PBEsol ΔSCF on r2SCAN+rVV10 geometries gives an N atom (bonded to H, N and C) of intact adsorbed benzotriazole on bare, unpassivated (-111) surface of the monoclinic polymorph of HfO2 (adsorbed at a surface density of 0.76 × 10¹⁴ per cm²) (remark: its lab check passed, but had no case like this; at best metastable, as a reacted form is lower) a N 1s binding energy (referenced to the vacuum level of the adsorbate-free surface, calibrated to one measured line) of 407.67 eV. r2SCAN ΔSCF on r2SCAN+rVV10 geometries predicts that an N atom (in a molecule with no bond to the surface; bonded to 2 C and Si; one of 2 alike) of intact adsorbed SiMe2(NMe2)2 on a-Si3N4 surface at coverages of 4.3 nm⁻² for NH2 and 4.3 nm⁻² for NH (adsorbed at a surface density of 0.86 × 10¹⁴ per cm²) (remark: its lab check passed, but had no case like this; one small patch, and a learned potential made the glass; the surface is metastable, as it has a lower form) has a N 1s binding energy (referenced to the vacuum level of the adsorbate-free surface, calibrated to one measured line) of 403.05 eV, a ΔBE(N 1s) vs. the substrate peak of 2.03 eV, a N 1s BE shift from the substrate line (initial-state part only) of 1.25 eV and a final-state contribution to the N 1s core-level shift relative to the substrate peak of 0.78 eV.